DFT results

Within rev-vdW-DF2, the band of the Si-C stretch of CH3 bonded to Si (mixed with the wag of SiH2 bonded to C and Ge; one mode per cell) at the reacting site after the step SiH3CH3(g) → SiH2CH3* + H* (at two bonded surface atoms (bare Ge and bare Ge)) on otherwise hydrogen-covered germanium (110) face (supercell cross-section 1.4 nm²) (remark: the product may have lower forms) is found to have a mean length of the bonds involved in the stretch of 1.883 Å. Within r2SCAN+rVV10, the band of the C-H stretch of CH bonded to two C and Ru (4 modes per cell) at the reacting site after the step O-H* + Ru(EtCp)(dmpd) → O-Ru(EtCp)* + Hdmpd (dmpd = 2,4-dimethylpentadienyl) on α-cristobalite SiO2(101) with 4.9 single silanols per nm² (1.6 nm² cell) (remark: the product may have lower forms) is found to have a mean length of the bonds involved in the stretch of 1.082 Å and a Cartesian interatomic force constant along the bond of 33.5 eV/Å². The band of the antisymmetric B-H stretch of BH2 bonded to two Si (one mode per cell) at the reacting site after the step B2H6(g) → BH3* + BH3(g) (at the two atoms of one dimer (bare Si and bare Si)) on (001) face of silicon (2×1 structure, rest of the surface covered with H) (supercell cross-section 2.4 nm²) was studied in rev-vdW-DF2 (remark: the product may have lower forms), where its mean length of the bonds involved in the stretch equals 1.206 Å. The band of the symmetric N-H stretch of weakly hydrogen-bonded NH2 bonded to Si (2 modes per cell) at the reacting site before the step N-H* + SiMe3Cl → N-SiMe3* + HCl on β-phase Si<sub>3</sub>N<sub>4</sub> (0001) surface with areal densities of 6.0 NH<sub>2</sub>/nm² and 6.0 NH/nm² (supercell cross-section 1.5 nm²) was studied in r2SCAN+rVV10, where its mean length of the bonds involved in the stretch equals 1.011 Å, its Cartesian interatomic force constant along the bond equals 41.8 eV/Å² and its HB length (H...N) equals 2.24 Å. Within r2SCAN+rVV10, the band of the Hf-O stretch of OH bonded to Hf (mixed with the torsion of OH bonded to Hf; one mode per cell) at the reacting site before the step O-H* + SiMe3Cl → O-SiMe3* + HCl on HfO<sub>2</sub>(-111) (monoclinic, hydroxylated, terminal OH 2.3/nm², bridging OH 2.3/nm²) (supercell cross-section 1.3 nm²) is found to have a mean length of the bonds involved in the stretch of 2.037 Å, a Cartesian interatomic force constant along the bond of 12.6 eV/Å² and a contribution of the assigned motion to the band of 68 %. The band of the O-H stretch of hydrogen-bonded OH2 bonded to Al (the 5th highest in wavenumber of 6 such; one mode per cell) on (0001) surface of AlN with three quarters of the outermost aluminum atoms bonded to OH and the remainder to H<sub>2</sub>O (supercell cross-section 1.0 nm²) was studied in r2SCAN+rVV10 (remark: the slab has an unscreened polarization field), where its mean length of the bonds involved in the stretch equals 1.026 Å and its HB length (H...O) equals 1.62 Å. The band of the Si-O stretch of O bonded to two Al and Si (one mode per cell) at the reacting site after the step O-H* + SiCl4 → O-SiCl3* + HCl on hydroxylated α-Al2O3(0001), with 15.3 bridging OH per nm² (1.4 nm² cell) was studied in r2SCAN+rVV10 (remark: the product may have lower forms), where its mean length of the bonds involved in the stretch equals 1.581 Å and its Cartesian interatomic force constant along the bond equals 34.2 eV/Å². Within rev-vdW-DF2, the band of the antisymmetric Si-C stretch of CH3 bonded to Si (mixed with the rock of CH3 bonded to Si; one mode per cell) at the reacting site after the step O-H* + SiMe3(NMe2) → O-SiMe3* + HNMe2 on hydroxylated monoclinic ZrO2(-111), with 4.5 bridging OH per nm² (1.3 nm² cell) (remark: the product may have lower forms) is found to have a mean length of the bonds involved in the stretch of 1.881 Å.